4H-carborundum, Al-O pair (Al_Si–O_C), in its lowest form at each charge / r2SCAN meta-GGA (remark: not checked against measurements) / lowest eigenvalue of the elastic dipole tensor in charge state -1, with the Fermi level at the VBM (positive for lattice expansion) -0.4 eV / middle eigenvalue of the elastic dipole tensor, charge state -1, EF at the valence band maximum (positive for lattice expansion) 5.1 eV / elastic dipole tensor, max. principal value (q = -1, EF at VBM, > 0 for expansion) 19.5 eV
wurtzite gallium mononitride, Be-Mn pair (Be_Ga–Mn_Ga), in its lowest form at each charge / r2SCAN meta-GGA (remark: not checked against measurements) / lowest eigenvalue of the elastic dipole tensor in charge state +1, with the Fermi level at the VBM (positive for lattice expansion) -10.0 eV / middle eigenvalue of the elastic dipole tensor, charge state +1, EF at the valence band maximum (positive for lattice expansion) -9.1 eV / elastic dipole tensor, max. principal value (q = +1, EF at VBM, > 0 for expansion) -7.0 eV